DFT results

Calculations on Au₂Sc₂Sr₃O₅Se₂ [I4/mmm, no. 139] with vdW-DF-C09 (remark: doubtful: it includes the strain energy of another functional's geometry) yield an energy of formation of -2.59 eV/atom.